Computed values

Crystal	Symmetry	Case	Functional	Remark	Voronoi atomic spin population ρ [electrons]
4H-SiC	P63mc	S on C's site next to interstitial F, 4H polytype, charge 0, spin 1/2, on the hexagonal site of C, about Cs symmetry, nucleus: C with 4 Si at 1.88 to 1.89 Å, 3.55 Å from the atom with the most spin, mean of 2 alike	r2SCAN on HSE06 geometries	probably depends on the cell's size	0.005
HfO2	Pca21	Ti on Hf's site next to Zr on Hf's site, charge -1, spin 1/2, about C1 symmetry, nucleus: Hf with 7 O at 2.05 to 2.26 Å, 3.54 Å from the atom with the most spin	PBEsol on HSE06 geometries	the electron may be partly the host's own	0.001